Computed values

At the r²SCAN level, Hf<sub>4</sub>Sn<sub>2</sub>N<sub>3</sub> (Cmcm) shows a crystallographic density D<sub>x</sub> of 11.72 g cm⁻³, an energy relative to the most stable decomposition products of 140 meV/atom, an atomization energy per atom of 6.37 eV/atom and an electronic density of states at the Fermi level N(E<sub>F</sub>) of 0.26 per eV per atom.

At the r²SCAN level, diopside (CaMgSi2O6) (C2/c) shows a crystallographic density D<sub>x</sub> of 3.28 g cm⁻³, an energy relative to the most stable decomposition products of -16 meV/atom and an atomization energy per atom of 6.20 eV/atom. In the lab, it shows a density of 3.28 g/cm³ (clinopyroxene, 298 K).

At the GGA-PBEsol level, Ti<sub>3</sub>VC<sub>3</sub>N (I4<sub>1</sub>32) shows a crystallographic density D<sub>x</sub> of 5.39 g cm⁻³, an energy relative to the most stable decomposition products of 18 meV/atom and an electronic density of states at the Fermi level N(E<sub>F</sub>) of 0.31 per eV per atom.

According to r²SCAN, La<sub>3</sub>Nb<sub>2</sub>N<sub>6</sub> (I4/mmm) has a crystallographic density D<sub>x</sub> of 6.81 g cm⁻³, an energy relative to the most stable decomposition products of -213 meV/atom, an atomization energy per atom of 6.41 eV/atom and an electronic density of states at the Fermi level N(E<sub>F</sub>) of 0.17 per eV per atom.

According to r²SCAN, Mn<sub>12</sub>P<sub>23</sub>S (P1) has a crystallographic density D<sub>x</sub> of 4.75 g cm⁻³, an atomization energy per atom of 3.72 eV/atom and an electronic density of states at the Fermi level N(E<sub>F</sub>) of 0.154 per eV per atom.

According to r2SCAN+U, MnFeCrO<sub>4</sub> (Imma) has a crystallographic density D<sub>x</sub> of 4.91 g cm⁻³ and an energy relative to the most stable decomposition products of 2 meV/atom.

According to optB86b-vdW, Nb<sub>3</sub>Si<sub>2</sub>Se<sub>6</sub>F<sub>6</sub> (P321) has a crystallographic density D<sub>x</sub> of 4.37 g cm⁻³, an energy relative to the most stable decomposition products of 85 meV/atom and an electronic density of states at the Fermi level N(E<sub>F</sub>) of 0.35 per eV per atom.

According to r²SCAN, Ta2O5 (C2/c) has a crystallographic density D<sub>x</sub> of 8.70 g cm⁻³, an energy relative to the most stable decomposition products of -107 meV/atom and an atomization energy per atom of 7.39 eV/atom. In experiments on Ta2O5 (orthorhombic), the density is 8 g/cm³. In experiments on Ta2O5 (phase not stated), the cohesive energy is 7.16 eV per atom (atomization enthalpy at 298 K, from measured heats, thermochemical cycle).